Crystal, Space group, Case, Theory, Formation energy from the elements [eV per atom]
Ga5Si, P4/mmm, -, r2SCAN meta-GGA, 0.15
ZnScGaZrN₄, P3m1, -, r2SCAN meta-GGA, -1.26
SrAgAl, Pnma, -, r2SCAN meta-GGA, -0.27
YNiSn₃, Pbcm, -, r2SCAN meta-GGA, -0.43
FeV2O5, P-1, -, r²SCAN+U, -2.21
Sr5As2S2, R-3m, -, r2SCAN meta-GGA, -1.73
TaRe, Pm-3m, -, r2SCAN meta-GGA, -0.51
Al₃B₂, C2/m, -, r2SCAN meta-GGA, 0.00
Rh₂Zn₂H, Cmce, -, r2SCAN meta-GGA, -0.32
RbBeSb, Pnma, -, r2SCAN meta-GGA, -0.36
GeSbSe₄, Pm, -, r²SCAN+rVV10, -0.20
InIrO, P-1, -, r2SCAN meta-GGA, -1.00
AgInZrTe₄, Cm, -, r²SCAN+rVV10, -0.57
BaFe₂TiO₆, R3m, -, r²SCAN+U, -2.53
gallium (Ga), Cmcm, ISPIN = 1, r2SCAN meta-GGA, 0.08
YAu₂InSe₅, P-1, -, r²SCAN+rVV10, -0.80
cesium antimony bromide (Cs₃Sb₂Br₉), P-3m1, -, HSEsol, -1.28
Y₃HfO(OH)₁₁, P1, -, r²SCAN+rVV10, -2.18
MnInAs, P4/nmm, -, r2SCAN meta-GGA, -0.22
Mo₂MnB₂, P4/mbm, -, r²SCAN+rVV10, -0.52
BaU₂O₆, Pbcn, -, r²SCAN+U, -3.48
MgCo₂Ge₂, I4/mmm, -, r2SCAN meta-GGA, -0.09
Cs₂IF, R-3m, -, r2SCAN meta-GGA, -2.24
Mg₂Cu₃Si, P6₃/mmc, -, r2SCAN meta-GGA, -0.24
Fe₅Al₈, P4/mmm, -, r2SCAN meta-GGA, -0.15
MoMn₃As₃, C2/m, -, r²SCAN+rVV10, -0.36
LuNbO₃, Ima2, -, r2SCAN meta-GGA, -3.29
GeV2S4, P-3m1, -, r2SCAN meta-GGA, -0.94
MnZrNbN2, P4/nmm, -, r2SCAN meta-GGA, -1.23
MnSc₂HfSe₆, P2/c, -, r²SCAN+rVV10, -1.62
Al₃C₂N, Cm, -, r2SCAN meta-GGA, -0.58
Zn₃InSi, P-3, ISPIN = 1, r2SCAN meta-GGA, 0.05